First-principles data

DFT-PBEsol predicts that the (110) facet of zinc-blende ZnS (7.6 Å thin film) has a surface energy γ of 0.53 J/m2. When Pd (fcc, Fm-3m) is measured, the mean surface energy is 2.1 J/m². PET-OMAD-S (machine-learned potential) predicts that the (001) facet of palladium (Pd) in Fm3̄m, cubic (21.3 Å thin film) has a surface energy γ of 1.77 J/m2. Experiment gives SiO2 (amorphous) a mean surface energy of 0.26 J/m² (296 K, total surface energy, anhydrous, heat of solution). DFT-PBE predicts that the (110) facet of orthorhombic tridymite (silica) in C222₁, orthorhombic (13.2 Å thin film) has a surface energy γ of 1.76 J/m2. DFT-PBE predicts that the (112̄0) facet of barium copper phosphide (BaCuP) in P6₃/mmc, hexagonal (8.5 Å thin film) has a surface energy γ of 0.63 J/m2. DFT (LDA) predicts that the (001) facet of FeSi-type manganese monosilicide (9.1 Å thin film) (remark: doubtful: it includes the strain energy of another functional's geometry) has a surface energy γ of 2.52 J/m2. LAK gives the (112̄0) facet of lanthanum bismuth sulfide (LaBiS₃) in P3m1, trigonal (4.6 Å thin film) (remark: doubtful: it includes the strain energy of another functional's geometry) a surface energy γ of 0.36 J/m2. PET-OMat-S (machine-learned potential) gives the (110) facet of Si₃C in Imm2, orthorhombic (9.7 Å thin film) a surface energy γ of 1.44 J/m2. EAM (force field) predicts that the (101) surface of Ta2Co in I4/mcm (7.6 Å film) has a surface energy γ of 2.27 J/m2. In the lab, Au (Fm-3m) shows a mean surface energy of 1.39 J/m² (polycrystal). EAM (force field) gives the (001) surface of Au in Fm-3m (12.5 Å film) a surface energy γ of 0.92 J/m2. DFT (LDA) predicts that the (100) facet of In₃GaTe₂Se₂ in C2, monoclinic (12.2 Å thin film) (remark: doubtful: it includes the strain energy of another functional's geometry) has a surface energy γ of 0.23 J/m2. EAM (force field) gives the (100) facet of Al-Cu compound AlCu in C2/m, monoclinic (12.9 Å thin film) a surface energy γ of 1.21 J/m2. Experimentally, TiO2 (anatase, I41/amd) has a mean surface energy of 0.74 J/m² (anhydrous surface). DFT-PBEsol gives the (110) surface of anatase TiO2 in I41/amd (6.7 Å film) a surface energy γ of 1.40 J/m2. PET-OMAD-S (machine-learned potential) predicts that the (010) facet of Pd-Au-Sn compound PdAuSn₈ in C222, orthorhombic (17.6 Å thin film) has a surface energy γ of 0.40 J/m2. PET-OMat-S (machine-learned potential) gives the (112̄0) facet of Al₂PAs in P3m1, trigonal (11.9 Å thin film) a surface energy γ of 0.69 J/m2. DFT-PBE gives the (100) facet of Al₃PAs₂ in I4̄m2, tetragonal (6.0 Å thin film) a surface energy γ of 0.81 J/m2. DFT-PBE predicts that the (010) facet of W-Mo compound W₄Mo in Fmmm, orthorhombic (4.5 Å thin film) has a surface energy γ of 3.03 J/m2. optB88-vdW gives the (100) facet of IrPtGeSi in Pmn2₁, orthorhombic (3.6 Å thin film) (remark: doubtful: it includes the strain energy of another functional's geometry) a surface energy γ of 1.19 J/m2. DFT-PBE gives the (110) facet of cubic aluminum antimonide (8.8 Å thin film) a surface energy γ of 0.55 J/m2. DFT-PBEsol gives the (100) facet of W-Mo compound W₅Mo₂ in Fmmm, orthorhombic (7.9 Å thin film) (remark: doubtful: it includes the strain energy of another functional's geometry) a surface energy γ of 4.13 J/m2. DFT-PBEsol gives the (100) facet of zirconium titanate (ZrTiO₄) in C2, monoclinic (7.3 Å thin film) a surface energy γ of 0.96 J/m2. DFT (r2SCAN) predicts that the (11-20) surface of wurtzite CdTe in P63mc (6.9 Å film) has a surface energy γ of 0.25 J/m2. MACE-MPA-0 (machine-learned potential) predicts that the (100) facet of cesium sodium oxide (CsNa₃O₂) in C2/m, monoclinic (13.4 Å thin film) has a surface energy γ of 0.19 J/m2. PET-MAD-S 1.6 (machine-learned potential) predicts that the (112̄0) facet of gallium aluminum phosphide (Ga₂AlP₃) in P3m1, trigonal (7.7 Å thin film) has a surface energy γ of 0.92 J/m2. DFT-PBE predicts that the (100) facet of platinum nickel silicide (PtNiSi₂) in Pmn2₁, orthorhombic (7.0 Å thin film) has a surface energy γ of 1.57 J/m2. DFT-PBE predicts that the (110) facet of WGeSi in I4mm, tetragonal (9.2 Å thin film) (remark: doubtful: it includes the strain energy of another functional's geometry) has a surface energy γ of 1.91 J/m2. DFT-PBEsol predicts that the (001) facet of baddeleyite-type hafnium oxide (5.2 Å thin film) has a surface energy γ of 1.49 J/m2. PET-OMat-S (machine-learned potential) predicts that the (100) facet of Co-Ni-Cu compound CoNiCu in Imm2, orthorhombic (6.1 Å thin film) has a surface energy γ of 2.19 J/m2. PET-MAD-S 1.6 (machine-learned potential) predicts that the (010) facet of GeSi₂N₄ in P2₁/m, monoclinic (5.9 Å thin film) has a surface energy γ of 2.64 J/m2. DFT-PBEsol predicts that the (010) facet of zirconium titanium carbide (ZrTiC₂) in Pmmn, orthorhombic (7.2 Å thin film) has a surface energy γ of 2.60 J/m2. optB88-vdW predicts that the (100) surface of SiGeO4 in Cmmm (9.2 Å film) (remark: doubtful: it includes the strain energy of another functional's geometry) has a surface energy γ of 1.58 J/m2. DFT-PBE gives the (111) surface of Mg2OsH6 in Fm-3m (15.3 Å film) (remark: doubtful: it includes the strain energy of another functional's geometry) a surface energy γ of 0.43 J/m2. PET-OMat-S (machine-learned potential) predicts that the (11-20) surface of MoSiC2 in R3m (6.2 Å film) has a surface energy γ of 1.88 J/m2.